Within r2SCAN, Mg5Zn4 in I4/mmm, no. 139 is found to have a DOS near EF (about ±0.4 eV) of 0.319 states/eV per atom.
Within r²SCAN-L, Fe substituting for Ir in Zr3Ti2Ir3 in P63/mcm (16.7% Fe) is found to have a DOS near EF (about ±0.4 eV) of 1.007 states/eV per atom.
Y2IrRh3Ge4 in P-4m2 was studied in LAK, where its DOS near EF (about ±0.4 eV) equals 0.411 states/eV per atom.
A chlorine-for-selenium substitution in Sc5CSe4 in I4/m, no. 87 (1 in 12) was studied in r²SCAN-L, where its DOS near EF (about ±0.4 eV) equals 0.508 states/eV per atom.
A neutral chromium-site vacancy in TiCrCo2 in P4/mmm, no. 123 (32-atom cell) was studied in PBEsol, where its DOS near EF (about ±0.4 eV) equals 0.795 states/eV per atom, its electron spin polarization in an energy window around EF equals 53.03 %, its net spin magnetization integrated over the cell equals 26.71 μB and its largest local magnetic moment (spin contribution) equals 2.085 μB.
Within r2SCAN, a neutral hafnium interstitial in Hf3GaC in Cmcm, no. 63 (30-atom cell) is found to have a DOS near EF (about ±0.4 eV) of 0.474 states/eV per atom.
Within PBEsol, BaAg6In6 in C2/m, no. 12 is found to have a DOS near EF (about ±0.4 eV) of 0.317 states/eV per atom.
Niobium at a substitutional site in Ir in I4/mmm, no. 139 (1 in 36) was studied in PBEsol, where its DOS near EF (about ±0.4 eV) equals 0.908 states/eV per atom.